With r2SCAN meta-GGA, we obtain for PtTe2 [Pa-3] a G<sub>VRH</sub> of 28.89 GPa, a Young's modulus (Voigt–Reuss–Hill average) of 79.02 GPa, an elastic constant C<sub>11</sub> of 138.2 GPa, an elastic constant C<sub>12</sub> of 80.17 GPa, an elastic constant C<sub>44</sub> of 28.79 GPa and a ν (Hill average) of 0.368.